Simulation summary

Crystal	System	Functional	Remark	Result
capacitor at V = 0 (film: wurtzite AlN (0001), both electrodes: TiN (111) with N termination)	film: 8 cation layers, single domain, electrodes: cubic (B1) TiN strained to film, interfaces: abrupt	PBEsol on r2SCAN+rVV10 geometries	the same calculation in HSE06 missed its lab check; an electrode reconstructed; sensitive to the k-mesh	Schottky barrier for electrons Φ_Bn (P away from the contact) 2.38 eV; electron barrier height for polarization directed toward the interface 2.74 eV; Schottky barrier for holes Φ_Bp (P away from the contact) 1.85 eV; E_F − E_V at the interface that the polarisation points towards 1.49 eV
Si2N2O glass	reaction Si-O + H2O → Si-OH + H-O of one molecule with one Si-O bond, lowest obtained in a survey of bonds of the same type	r2SCAN+rVV10	barely checked against measurements; a learned potential made the glass; probably about 0.2 eV too low, to judge by coupled cluster on molecules; the attacked bond doesn't fully break	energy of the transition state with respect to the separated reactants (free molecule and glass) -0.14 eV
TiN(100), initially unterminated, after 5.6 N/nm² were exchanged for 2 O each	cell area 0.71 nm²	r2SCAN+rVV10	a rebuilt layer, which a real surface needn't reach	N_broken (back bonds, per cell) 1
the reaction CH3CH* → CH3* + CH* on Si-terminated tetragonal MoSi2(112)	-	rev-vdW-DF2	-	TS bond distance of the cleaving C–C bond 2.06 Å; TS imaginary mode frequency with a frozen slab (absolute value) 544 cm^-1; net Bader charge of the adsorbate at the transition state -1.44 e; zero-point energy contribution to the forward activation barrier -0.09 eV
R-stacked bilayer MoSe2 sliding from the AbA BcB to the AbA CaC configuration	P_⊥ = 1 GPa, sites bottom → top, anions uppercase	HSE06-D3(BJ) on r2SCAN+rVV10 geometries	not checked against measurements	change in the electrostatic potential jump, upper minus lower vacuum 122.0 mV; switchable vertical polarization in 2D (half the absolute difference in areal dipole density between the two states) 0.540 pC/m
Si30C10O55H30 model of organosilicate glass (SiCOH) with a methyl-to-silicon ratio of 1:3	one Kr atom, one amorphous cell, at the diffusion path's bottleneck, nearest atom 1.23 Å from its center in the gas-free matrix, minimum penetrant–matrix distance Kr–H 2.73 Å	r2SCAN+rVV10	not checked against measurements; the glass is a bond-switching model	energy barrier for permeation from the gas phase to the highest saddle point on the most favourable path through the glass 0.75 eV; diffusion barrier (highest point on the lowest-barrier path through the glass, relative to the lowest-energy site) 1.03 eV; zero-point contribution to the permeation barrier 0.01 eV
elementary step CHC(O)NC* + * → CNCO* + CH* on Ru(10-15)	-	r2SCAN+rVV10//rev-vdW-DF2	not checked against measurements	reaction energy with each species adsorbed separately -0.43 eV
wet-etch step in which aqueous F⁻ with NH4⁺ cleaves the Si-Si bond of Si(SiH3)F2-SiH3 (cluster model of Si)	1 M pre-complexed etchant, +3 explicit H2O, associative route	ωB97M-V/SMD//B3LYP-D4	this method missed its lab check	Gibbs free energy of association of the separated reactants into the reactant complex at 25 °C 22.5 kJ mol⁻¹; ΔG of the first intermediate (adduct) vs. separated reactants at 25 °C -13.8 kJ mol⁻¹; Gibbs energy of the second transition state relative to the separated reactants (Si-O forms and Si-Si breaks, 25 °C) 47.7 kJ/mol; relative Gibbs energy ΔG of INT2 (bond cleaved, incoming group bound to the central atom, 25 °C, separated reactants as zero) 41.3 kJ mol⁻¹; Gibbs free energy of the product complex relative to the separated reactants at 25 °C -133.2 kJ mol⁻¹